- fluorinated monoclinic HfO2(-111) surface with 18.3 F atoms per nm², one impact of a neutral 25 eV Xe atom, incident along the normal, on a line that passes 1.14 Å from F 1.0 Å above the top and 1.30 Å from Hf 0.5 Å below the top, slab at 0 K, depths below the host's highest atom, negative above it: r2SCAN molecular dynamics (remark: one trajectory, not a mean) distance of the incident particle from the nearest target atom 1.3 fs into the simulation 3.63 Å, distance of the incident particle from the nearest target atom 11.6 fs into the simulation 3.04 Å, distance of the incident particle from the nearest target atom 22.3 fs into the simulation 2.48 Å, distance of the incident particle from the nearest target atom 33.1 fs into the simulation 2.13 Å, distance of the incident particle from the nearest target atom 47.1 fs into the simulation 2.27 Å, distance of the incident particle from the nearest target atom 63.2 fs into the simulation 2.20 Å